DFT results

Compound  Symmetry  System  Method  Remark  Result
InGeGaTe$_{3}$  P3m1  (11-20) slab, 4.2 Å thick  WC  doubtful: it includes the strain energy of another functional's geometry  surface energy γ 0.24 J/m^2
MoP2  Cmc21  (100) surface, 6.2 Å film  DFT (LDA)  -  density of states N(E) averaged over approximately E$_{F}$ ± 0.2 eV 0.814 states/eV per atom